First-principles data

HSE06+BSE predicts that scheelite HfGeO₄ has a lowest direct exciton binding energy of 0.438 eV, an optical gap (lowest bright exciton) of 5.855 eV, a strong-absorption edge at α = 10 × 10⁴ cm⁻¹ of 5.707 eV, a reflectance (589 nm) of 12.77 % and a n(589 nm) of 2.112.

LDA gives AlB2-type CrB₂ a formation enthalpy of -0.38 eV/atom. As measured, it has a formation enthalpy of -31 kcal/mol (C32, hexagonal).

PET-OMAD-S (machine-learned potential) gives ZrSc₂Pt₃Cd₃ intermetallic (space group Amm2) a Voigt–Reuss–Hill shear modulus of 30.57 GPa, a VRH Young's modulus of 84.46 GPa, a Poisson's ratio (Voigt–Reuss–Hill average) of 0.382, a polycrystalline longitudinal sound velocity of 3.832 km/s, a transverse elastic wave velocity in the polycrystal of 1.676 km/s and a θ_D from elastic constants of 212.2 K.

PBEsol predicts that Fe₅Ir₄ intermetallic (space group I4/mmm) (remark: not the ground state) has a transverse elastic wave velocity in the polycrystal of 3.118 km/s and a θ_D from elastic constants of 446.9 K.

r2SCAN gives IrCo₃Ni intermetallic (space group Imm2) (+2% biaxial (010) strain at constant perpendicular cell length) a density of states within about 0.4 eV of the Fermi energy of 1.009 states/eV per atom, a largest local magnetic moment (spin contribution) of 2.056 Bohr magnetons, a strain energy of 12.57 meV/atom and a mean in-plane stress σ_∥ (positive = tensile) of 8.485 GPa.

MVS predicts that Ga4BN4As (space group R3m) (at 1 GPa) has a density of states within about 0.2 eV of the Fermi energy of 0.097 states/eV per atom.

vdW-DF-cx predicts that SiHBr₃ (space group P6₃) (pressurized to 2 GPa) (remark: without LO-TO splitting) has a highest optical phonon frequency at Γ of 2226 1/cm.

r2SCAN predicts that Nb4Co3Ni3Al2 (space group Pm) has a length of lattice vector a of 4.857 Å, a b of 7.648 Å, a length of lattice vector c of 4.881 Å, a theoretical density of 8.194 g/cm³, an avg. NN distance r_NN of 2.480 Å and an angle β between the conventional lattice vectors a and c of 119.5 deg.